a-HfO$_2$ slab with 6.7 surface OH per nm², tetrakis(dimethylamido)hafnium adsorbed on a full inhibitor layer of 1,2-ethanedithiol (bound by ethanedithiol + OH* → C2H5S2* + H2O; 3.3 per nm²), 1.19 nm² cell
functional: ωB97M-V//r²SCAN+rVV10
remark: not checked against measurements; one patch of a glass that a learned potential made
molecular adsorption energy (negative if bound): -1.01 eV

bare (110) face of tungsten, reaction MoF6 → MoF5* + F* at a full inhibitor layer of (dimethylamino)trimethylsilane (bound by SiMe3(NMe2) → SiC5H14N* + ½ H2; 2.0 per nm²), 1.48 nm² cell, gas at 10 Pa
functional: transition-state theory on r²SCAN+rVV10
remark: not checked against measurements; an unconfirmed saddle; the inhibitors move aside, over an unknown barrier; with estimated vibrations
log10 of the rate constant of the reverse reaction in s⁻¹ at 400 °C: 5.9
log10 of the reaction probability at 400 °C: 0.0

wurtzite CoO(0001) with 5.7 bridging OH per nm² (a model of cobalt's native oxide), reaction O-[C6H11]* + HfCl4 → O-HfCl3* + [C6H11]Cl at a full inhibitor layer of 3-hexyne (bound by hexyne + H* → C6H11*; 2.8 per nm²), 1.40 nm² cell
functional: rev-vdW-DF2//r²SCAN+rVV10
remark: not checked against measurements; from a constrained structure, not a true saddle; this method nearly closes the oxide's gap
transition-state energy referenced to the reactants at infinite separation: 2.60 eV
activation barrier from the adsorbed state: 2.91 eV

hydroxylated monoclinic ZrO2(-111), with 4.5 bridging OH per nm², H2 adsorbed on a full inhibitor layer of ethanol (bound by EtOH + OH* → C2H5O* + H2O; 4.5 per nm²), 1.33 nm² cell, gas at 10 Pa
functional: transition-state theory on HSE06-D3(BJ)//r²SCAN+rVV10
remark: r2SCAN+rVV10 missed its lab check on layers' densities and losses
log10(equilibrium coverage) of the molecularly adsorbed species at 250 °C, as a fraction of sites and with reactions neglected: -7.9

(2×1) oxygen-covered Mo(110) surface (½ ML in threefold sites), reaction [C6H6N]* + Hf(NMe2)4 → NMe2* + [C6H6N]Hf(NMe2)3 (Hf(NMe2)4 = tetrakis(dimethylamido)hafnium) at a full inhibitor layer of aniline (bound by aniline → C6H6N* + ½ H2; 3.9 per nm²), 1.82 nm² cell, gas at 10 Pa
functional: transition-state theory on optB88-vdW//r²SCAN+rVV10
remark: not checked against measurements; from a constrained structure, not a true saddle; the final products' energy is unknown; with estimated vibrations
log10(net TOF / s⁻¹) at 150 °C, without competing reactions: -38.2
log10(net TOF / s⁻¹) at 250 °C, without competing reactions: -32.3
log10(net TOF / s⁻¹) at 350 °C, without competing reactions: -28.3

bare (110) face of copper, reaction Hf(NMe2)4 → C8H23HfN4* + H* (by C-H scission; Hf(NMe2)4 = tetrakis(dimethylamido)hafnium) at a full inhibitor layer of aniline (bound by aniline → C6H6N* + ½ H2; 3.7 per nm²), less one molecule per cell,, 1.08 nm² cell
functional: r²SCAN+rVV10
Bader charge of the reacting Cu atom at the transition state: 0.14 e
Bader charge of the reacting C atom at the transition state: 0.57 e
Bader charge of the reacting H atom at the transition state: -0.26 e

Mo(cht)(CO)3-dosed a-TiO2, 4.1 OH/nm², i.e. O-H* + Mo(cht)(CO)3 → O-Mo(CO)3(cht·H)*, reaction Mo(CO)3(cht·H)* + H2 → Mo(CO)2(cht·H)(H2)* + CO, 1.46 nm² periodic slab model
functional: r²SCAN+rVV10
remark: one patch of a glass that a learned potential made
final-state (FS) bond length of the new Mo–H bond: 1.95 Å

β-Si3N4(0001) with 6.0 OH and 6.0 NH per nm², carrying the product of O-H* + RuCpEt(CO)2 → O-Ru(C5H5)(CO)2* + C2H6, reaction Ru(C5H5)(CO)2* + H2 → RuH(CO)2* + CpH, 1.50 nm² cell, gas at 10 Pa
functional: transition-state theory on optB88-vdW//r²SCAN+rVV10
remark: not checked against measurements; a lower path may exist; the slab has a lower form; with estimated vibrations
log10[k(250 °C)/s⁻¹] for the adsorbed precursor state reacting: -6.8

a-SiO$_2$ slab with 4.1 surface OH per nm², reaction O-H* + Ru(EtCp)2 → O-Ru(EtCp)* + EtCpH (Ru(EtCp)2 = bis(ethylcyclopentadienyl)ruthenium) at a full inhibitor layer of (dimethylamino)dimethyl(3,3,3-trifluoropropyl)silane (bound by SiMe2(C2H4CF3)(NMe2) + H* → SiC5H10F3* + C2H7N; 2.1 per nm²), less one molecule per cell,, 1.45 nm² cell, gas at 10 Pa
functional: transition-state theory on optB88-vdW//r²SCAN+rVV10
remark: not checked against measurements; one patch of a glass that a learned potential made; the slab has a lower form; with estimated vibrations
E$_a$,des of the gaseous product at 250 °C (Arrhenius): 1.40 eV
common logarithm of k$_{des}$ in s⁻¹ for the volatile product at 250 °C: 7.0

clean TiN(100) surface, tris(methylcyclopentadienyl)yttrium adsorbed on a full inhibitor layer of aniline (bound by aniline → C6H6N* + ½ H2; 4.5 per nm²), less one molecule per cell,, 1.78 nm² cell
functional: transition-state theory on optB88-vdW//r²SCAN+rVV10
remark: not checked against measurements; with estimated vibrations
molecular desorption activation energy from the local Arrhenius slope at 250 °C: 0.92 eV
lg(k$_{des}$/s⁻¹), molecular desorption, T = 150 °C: 7.3
lg(k$_{des}$/s⁻¹), molecular desorption, T = 250 °C: 9.4
lg(k$_{des}$/s⁻¹), molecular desorption, T = 350 °C: 10.8

bare Ru(10-10), HfCl4 adsorbed on a full inhibitor layer of (dimethylamino)trimethylsilane (bound by SiMe3(NMe2) → SiC5H14N* + ½ H2; 2.2 per nm²), 0.92 nm² cell
functional: transition-state theory on optB88-vdW//r²SCAN+rVV10
remark: not checked against measurements; it binds more strongly between the inhibitors; its electronic state is in doubt; r2SCAN+rVV10's magnetism here may be an artefact; with estimated vibrations
molecular desorption activation energy from the local Arrhenius slope at 250 °C: 0.86 eV
lg(k$_{des}$/s⁻¹), molecular desorption, T = 150 °C: 7.6
lg(k$_{des}$/s⁻¹), molecular desorption, T = 250 °C: 9.6
lg(k$_{des}$/s⁻¹), molecular desorption, T = 350 °C: 10.9

dimerized Si(100)-(2×1) surface saturated with one H atom per dimer atom, bis(acetylacetonato)dicarbonylruthenium adsorbed, 2.36 nm² cell, gas at 10 Pa
functional: transition-state theory on optB88-vdW//r²SCAN+rVV10
remark: not checked against measurements
log10(equilibrium coverage) of the molecularly adsorbed species at 250 °C, as a fraction of sites and with reactions neglected: -8.1

amorphous Ta2O5 with 4.7 OH per nm², carrying the product of O-H* + MoCp2H2 → O-MoH(C5H5)2* + H2, H2 adsorbed, 1.27 nm² cell
functional: r²SCAN+rVV10
remark: one patch of a glass that a learned potential made; the precursor's own reaction is doubtful; the slab has a lower form
smallest adsorbate–substrate H–H separation: 2.24 Å
Q$_{Bader}$(adsorbate): 0.00 e

bare NiSi(010), in the setting Pnma, whose b is the shortest axis, reaction Hf(NMe2)4 → Hf(NMe2)3* + NMe2* (Hf(NMe2)4 = tetrakis(dimethylamido)hafnium) at a full inhibitor layer of aniline (bound by aniline → C6H6N* + H*; 2.7 per nm²), less one molecule per cell,, 1.13 nm² cell
functional: r²SCAN+rVV10
remark: an unconfirmed saddle; the slab has a lower form
transition-state Hf–N distance (reacting atoms): 2.21 Å
transition-state Hf–Si distance (reacting atoms): 3.36 Å
transition-state N–Si distance (reacting atoms): 2.51 Å

model native oxide of W: a-WO$_3$, 4.1 OH nm⁻², reaction O-H* + HfCl4 → O-HfCl3* + HCl at a full inhibitor layer of 3-hexyne (bound by hexyne + H* → C6H11*; 2.7 per nm²), less one molecule per cell,, 1.46 nm² cell, gas at 10 Pa
functional: transition-state theory on r²SCAN+rVV10
remark: not checked against measurements; one patch of a glass that a learned potential made; with estimated vibrations
log10(net TOF / s⁻¹) at 150 °C, without competing reactions: 3.3
log10(net TOF / s⁻¹) at 250 °C, without competing reactions: 3.1
log10(net TOF / s⁻¹) at 350 °C, without competing reactions: 2.8

model ruthenium native oxide, disordered RuO$_2$ on Ru(0001), OH density 3.8 per nm², reaction Ru(EtCp)2 → C14H17Ru* + H* (by C-H scission, on the surface's metal atoms; Ru(EtCp)2 = bis(ethylcyclopentadienyl)ruthenium) at a full inhibitor layer of aniline (bound by aniline + OH* → C6H6N* + H2O; 3.8 per nm²), less one molecule per cell,, 1.57 nm² cell, gas at 10 Pa
functional: transition-state theory on optB88-vdW//r²SCAN+rVV10
remark: not checked against measurements; its electronic state is in doubt; one patch of a glass that a learned potential made; other bonds change too; the inhibitors move aside, over an unknown barrier; the product can fall back, so it assumes a further step that takes 1 s; with estimated vibrations
log10(net TOF / s⁻¹) at 150 °C, without competing reactions: -7.9
log10(net TOF / s⁻¹) at 250 °C, without competing reactions: -6.9
log10(net TOF / s⁻¹) at 350 °C, without competing reactions: -7.9